Computed values

trigonal ordered Hf1.5Ti0.5AlC (P3m1), (10-10) biaxial strain, ε = +0.75%
functional: vdW-DF-C09
electronic DOS in a window of about ±0.2 eV centered on the Fermi energy: 0.323 states/eV per atom

Cu4Zn (P-6m2), +1.8% shear strain between [0001] and [11-20]
functional: GGA-PBE
electronic DOS in a window of about ±0.2 eV centered on the Fermi energy: 0.302 states/eV per atom
elastic strain energy: 0.237 meV/atom
τ: 0.447 GPa

tetragonal B2 Co1 Fe1 (I-4m2)
functional: LDA
electronic DOS in a window of about ±0.2 eV centered on the Fermi energy: 0.611 states/eV per atom
spin polarisation near the Fermi level: -44.98 %
largest atomic spin magnetic moment: 1.475 μB

orthorhombic Ge2 Nb1 O6 Zr1 (Pmm2)
functional: GGA-PBEsol
electronic DOS in a window of about ±0.2 eV centered on the Fermi energy: 0.223 states/eV per atom